Calculated properties

According to HSE, LaLuAl2O6 (lanthanum lutetium aluminum oxide) [P4/mmm] (under 6 GPa) has a CBM effective mass of 0.45 mₑ.
At the DFT-LDA level, GaS [R-3m] (+2.4% uniaxial strain along [11-20]) shows a CBM effective mass of 0.34 mₑ.
At the rMS-RPBEl level, XeC2O4F2 [C2/m] shows a CBM effective mass of 2.66 mₑ.
At the r²SCAN level, LiAg2SbSe4 [I-4] shows a unit-cell edge length a of 6.037 Å, a lattice constant c of 11.71 Å, a ρ_calc of 5.138 g cm⁻³ and a mean nearest-neighbour (NN) spacing of 2.556 Å.
According to MS1, intermetallic Mo4Al [I4/m] has a mean atomic volume of 15 Å^3/atom.
According to M11-L, intermetallic SrPd3Cu2 [P6/mmm] (same cell size and shape as SrPd3Au2) has a D(E) averaged from about 0.2 eV below to about 0.2 eV above EF of 0.296 states/eV per atom.
At the DFT-LDA level, carbon disulfide [Cmce] ((001) plane strained biaxially by -2.4%, remaining dimensions unchanged) (remark: doubtful: it relaxed to a cell whose proportions differ from the given one's by over 8%) shows an average in-plane stress (σxx + σyy)/2 (tensile > 0) of -0.658 GPa.
According to HSE, GaSe2 (gallium selenide) [P1] has a mean atomic volume of 27 Å^3/atom.
According to SevenNet-l3i5 (machine-learned potential), intermetallic NbMoCo10 [R-3] has a min. optical phonon freq. at Γ (imag. as negative) of 63.67 1/cm.
According to GGA-PBEsol, SrBi2O6 (strontium bismuth oxide) [P-31m] (under uniaxial strain of +1% in the [11-20] direction) has a median optical transition energy of 6.748 eV, a total energy per atom referenced to zero strain of 0.496 meV/atom and a uniaxial stress (+ tensile, − compressive) of 1.104 GPa.
At the PET-OMAD-S (machine-learned potential) level, InSb4Al2N7 [R3m] shows a mean atomic volume of 16 Å^3/atom.
According to r²SCAN, CaRuCuSi2 (calcium ruthenium copper silicide) [I-4m2] ((001) in-plane biaxial strain of -1.5%) has a mean atomic volume of 16 Å^3/atom.
According to r²SCAN, InAgTeSe [P2/m] has a mean atomic volume of 26 Å^3/atom.
According to r²SCAN, intermetallic TiV2Cu [P4mm] has a D(E) averaged from about 0.2 eV below to about 0.2 eV above EF of 1.103 states/eV per atom and an average Fermi velocity of 2.562 10⁵ m/s.
According to GGA-PBEsol, Tl4SnSe8 (thallium tin selenide) [R3m] (under uniaxial strain of -0.75% in the [0001] direction) has a mean atomic volume of 29 Å^3/atom.
According to rVV10, ZrWSe4 [P2/m] (remark: without LO-TO splitting) has a highest-frequency Γ mode without LO–TO splitting of 258 1/cm.
At the GGA-PBEsol level, V2NiAs (vanadium nickel arsenide) [P2_1/m] shows a mean atomic volume of 13 Å^3/atom.
At the SevenNet-0 (machine-learned potential) level, NaCrHfTe4 [Cm] shows a formation energy from the elements of -0.7 eV atom⁻¹.
According to rev-vdW-DF2, MoOBrCl3 [P1] has a CBM effective mass of 1.41 mₑ.
According to r²SCAN, ordered ZnS0.625Se0.25Te0.125 [P3m1] ((0001) in-plane biaxial strain of -0.75%) has a unit-cell edge length a of 3.893 Å, a lattice constant c of 25.79 Å, a ρ_calc of 4.754 g cm⁻³, a mean nearest-neighbour (NN) spacing of 2.365 Å, a minimum first-shell coordination distance d_min of S of 2.325 Å and a maximum first-shell bond length around sulfur of 2.366 Å.
At the HSE level, intermetallic Au3Ag [I4/mmm] shows a B0 of 130 GPa.
According to MACE-MPA-0 (machine-learned potential), NaAlW2O8 [P-3m1] (remark: without LO-TO splitting) has a highest-frequency Γ mode without LO–TO splitting of 972 1/cm.
According to SCAN+rVV10, MnS5F [C2] has a D(E) averaged from about 0.2 eV below to about 0.2 eV above EF of 0.281 states/eV per atom, a spin polarization near the Fermi level of 28.25 % and a largest local magnetic moment (spin contribution) of 3.934 Bohr magnetons.
At the GGA-PBEsol level, intermetallic Pu2Pt2Pb [P4/mbm] shows a ρ_calc of 16.37 g cm⁻³, a mean nearest-neighbour (NN) spacing of 2.863 Å, a unit-cell edge length a of 7.709 Å, a lattice constant c of 3.706 Å and a mean distance d_avg of the 4 nearest atoms from the Pb site of 3.035 Å.